| compound | space group | functional | estimated depth of Ce³⁺'s 5d level below the conduction band [eV] |
|---|---|---|---|
| monticellite (CaMgSiO4) | No. 62 | r²SCAN+U, at the ground state's structure | 0.94 |